Simulation summary

| Compound | System | Theory | Remark | Result |
|---|---|---|---|---|
| parallel-stacked bilayer MoS2 along the AbA BcB → AbA CaC sliding path | vertical pressure P_z = 1 GPa, site labels in bottom-up order, uppercase anions | rev-vdW-DF2 | not checked against measurements; this method probably binds layers somewhat too strongly | interlayer sliding barrier 22.40 meV per unit cell; activation energy per unit area for layer sliding 2.585 meV/Å^2 |
| parallel bilayer GaSe sliding from the AbbA BccB to the AbbA CaaC configuration | vertical pressure P_z = 8 GPa, site labels in bottom-up order, uppercase anions | optB86b-vdW | not checked against measurements; sensitive to the choice of valence shells | interlayer sliding barrier 84.74 meV per unit cell; activation energy per unit area for layer sliding 6.873 meV/Å^2; interlayer shear strength 1577 MPa |
| two-layer MoSSe stack with atomic planes Se, Mo, S, S, Mo, Se from bottom to top, under interlayer sliding from AbA BcB into AbA CaC stacking | vertical pressure P_z = 1 GPa, site labels in bottom-up order, uppercase anions | rev-vdW-DF2 | not checked against measurements; sensitive to the choice of valence shells | interlayer sliding barrier 24.11 meV per unit cell; activation energy per unit area for layer sliding 2.672 meV/Å^2; interlayer shear strength 724 MPa |
| antiparallel heterobilayer of MgBr2 on SnSe2 undergoing interlayer sliding from AbC AcB to AbC BaC | stacking sequence read from the bottom up, capital letters denote anions, lattice-matched by strain | r2SCAN+rVV10 | not checked against measurements | ΔE_slide out of the AbC AcB stacking configuration 12.46 meV per unit cell; sliding barrier normalized by interface area, out of AbC AcB stacking 0.988 meV/Å^2; ΔE_slide out of the AbC BaC stacking configuration 11.65 meV per unit cell; maximum lateral shear stress between the layers, starting from AbC AcB stacking 221 MPa |